With ωB97X-D3(BJ), we obtain for gaseous GaBr3(SMe2) (name: tribromo(dimethyl sulfide)gallium) a smallest gallium–bromine internuclear separation (central atom to ligand) of 2.292 Å, a longest Ga–Br distance from the central atom to a ligand of 2.304 Å, a Ga–S interatomic distance of 2.387 Å, a minimum bond angle θ(Br–Ga–Br) of 115 °, a θ_max(Br–Ga–Br) of 119 ° and a Br-Ga-S bond angle (min.) of 101 °.

With HSE06-D3(BJ) on r²SCAN+rVV10 geometries, we obtain for AbC CbA-stacked bilayer ZrSe2 with antiparallel layer orientation (4 GPa pressure applied perpendicular to the layers, first letter is the lowest site, anion sites in capitals) (remark: not checked against measurements; sensitive to the layer spacing, which this method didn't relax) a H − H(AbC AcB) of 264.99 meV per unit cell.

With transition-state theory on r²SCAN+rVV10, we obtain for MoOCl4 adsorbed on a full inhibitor layer of aniline (bound by aniline → C6H6N* + ½ H2; 2.0 per nm²), less one molecule per cell, on clean (110) surface of tungsten (1.48 nm² supercell, gas pressure 10 Pa) (remark: not checked against measurements; with estimated vibrations) a log10(equilibrium coverage) of the molecularly adsorbed species at 400 °C, as a fraction of sites and with reactions neglected of 0.0.

With scalar-relativistic PBE0, we obtain for an isolated pair of neutral Sb and Os atoms (lowest electronic state found, relative to the separate atoms) (remark: not checked against measurements; lacks spin-orbit coupling, which matters here) an E_int at R = 1.1 Å of 195.6 eV, an E_int at R = 1.2 Å of 126.8 eV, an E_int at R = 1.3 Å of 82.58 eV, an E_int at R = 1.4 Å of 53.07 eV, an E_int at R = 1.5 Å of 33.95 eV and an E_int at R = 1.6 Å of 20.72 eV.

Calculations on MoBr* + H* → Mo* + HBr* on the silicon-terminated (110) surface of Mo5Si3 with harmonic transition-state theory on r²SCAN+rVV10//rev-vdW-DF2 (remark: the same calculation in rev-vdW-DF2 missed its lab check on barriers; the saddle is mainly another motion than the bond's breaking) yield a log10 of the forward rate coefficient in s⁻¹ per surface site at 200 °C, for unit coverages of the reactants of -15.0, a log10 of the forward rate coefficient in s⁻¹ per surface site at 300 °C, for unit coverages of the reactants of -9.8, a log10 of the forward rate coefficient in s⁻¹ per surface site at 400 °C, for unit coverages of the reactants of -6.1 and a 300 °C reverse rate constant per site at unit coverages, log10(k/s⁻¹) of 12.6.

Calculations on the breakup of the free negative ion Co(O)H2⁻ into Co(O)H and H⁻ fragments with ωB97M-V//ωB97X-D3(BJ) (remark: not checked against measurements; the double hybrid and the other functionals disagree; a ground state's spin is unsure) yield a ΔE of dissociation at 0 K of 3.26 eV.

Calculations on a freestanding 0.49-nm-thick (110)-oriented thin film of Co (cobalt) (space group Fm-3m, No. 225) (4 monolayers, 300 K, transport along [1-10]) with RPBE on rescaled PBEsol geometries (remark: not checked against measurements) yield a ballistic-limit G/W of 9.18 G₀/nm, a ballistic conductance per unit cross-sectional area of 1.42 ×10¹⁵ S/m², a conductance per unit cross section relative to bulk in the ballistic limit of 0.888, a bulk-normalized conductivity (CRTA, same τ as bulk) of 0.879 and a ratio of majority-spin to total ballistic conductance of 42 %.

Calculations on c-[C(CH3)(O)CHCHCHCH]* → CH3C(O)CHCHCHCH* on Rh(111) with optB88-vdW//rev-vdW-DF2 (remark: not checked against measurements) yield a reaction energy E_rxn, non-interacting separate adsorbates of -0.37 eV.